Calculated properties

compound & system & functional & remark & migration barrier of the Ru_Cu–V_Cu complex in the [-101] direction [eV] & migration barrier of the Ru_Cu–V_Cu complex in the [1-21] direction [eV] \\
\hline
Ru diffusion along the coincident-site Cu(111)/TaN(0001) heterointerface (N-terminated, WC-type TaN) & matched at 4:3 surface cells, rotated by 30°, TaN strained by -0.6% and -0.6% & RPBE & the same calculation in r2SCAN missed its lab check; an idealized interface & 1.08 & 1.08 \\